Cl1 H1 Na2 (R-3m), +3% (0001) biaxial strain, out-of-plane dimension fixed; DFT (PBEsol); strain energy per atom: 5.124 meV per atom; average of the two in-plane principal stresses (tension taken as positive): 1.499 GPa
Ga4TeSe2S (P3m1), -1.2% biaxial strain in the (0001) plane; PBE+D3(BJ); strain energy per atom: 2.429 meV per atom; average of the two in-plane principal stresses (tension taken as positive): -1.326 GPa
Si8 Ti3 Zr1 (Amm2), +0.75% strain applied along the [100] axis; PET-MAD-S 1.6 (machine-learned potential); strain energy per atom: 0.557 meV per atom; uniaxial stress σ (positive in tension): 1.619 GPa
S4 Se2 Sn3 (P-3m1), +1.5% isotropic strain within the (0001) plane; MACE-MPA-0+D3(BJ) (machine-learned potential); strain energy per atom: 4.782 meV per atom; average of the two in-plane principal stresses (tension taken as positive): 2.080 GPa
Cd1 N2 Rb1 Y1 (P222), -1.2% isotropic strain within the (100) plane; DFT (PBEsol); strain energy per atom: 2.204 meV per atom; average of the two in-plane principal stresses (tension taken as positive): -1.174 GPa
gamma-Si3N4 (Fd-3m), +1% (001) biaxial strain, out-of-plane dimension fixed; GFN1-xTB (tight binding); strain energy per atom: 3.285 meV per atom; average of the two in-plane principal stresses (tension taken as positive): 5.697 GPa
C1 Hf2 N1 (R-3m), +1% isotropic strain within the (11-20) plane; PET-MAD-S 1.6 (machine-learned potential); strain energy per atom: 3.676 meV per atom; average of the two in-plane principal stresses (tension taken as positive): 4.709 GPa
Al1 Ga4 P5 (Imm2), -1.5% (010) biaxial strain, out-of-plane dimension fixed; GFN1-xTB (tight binding); strain energy per atom: 5.425 meV per atom; average of the two in-plane principal stresses (tension taken as positive): -2.690 GPa
B4 C4 Ca1 Ti1 (P4/m), -2% isotropic strain within the (001) plane; PET-OMat-S (machine-learned potential); strain energy per atom: 18.11 meV per atom; average of the two in-plane principal stresses (tension taken as positive): -16.01 GPa
RuNbO4 (Cmmm), +6.75% shear strain between [100] and [001]; MACE-MPA-0 (machine-learned potential); strain energy per atom: 11.98 meV per atom; shear stress: 4.859 GPa
Mo1 N2 W1 (P3m1), +1.5% (0001) biaxial strain, out-of-plane dimension fixed; DFT (PBE) (remark: doubtful); strain energy per atom: 9.992 meV per atom
I6 K4 Pb1 (Pbam), +3% strain applied along the [001] axis; SevenNet-l3i5 (machine-learned potential); strain energy per atom: 2.136 meV per atom; uniaxial stress σ (positive in tension): 0.503 GPa